crystal, symmetry, functional, heat of formation [eV/atom]
As1 Ba1 I1 O2, Cmcm, r2SCAN+rVV10, -1.94
Sc2NbSb2, P4/nmm, r2SCAN+rVV10, -0.83